{"formula": "MoP", "sg": "Fm-3m", "xc": "WC", "remark": "doubtful: it includes the strain energy of another functional's geometry", "energy relative to the WC type structure [meV/atom]": 685.3}
{"formula": "cubic vanadium nitride", "xc": "GFN1-xTB (tight binding)", "energy relative to the WC type structure [meV/atom]": -130.0}
{"formula": "niobium nitride", "sg": "P6_3mc", "xc": "GGA-PBEsol", "remark": "doubtful: it includes the strain energy of another functional's geometry", "energy relative to the WC type structure [meV/atom]": 449.8}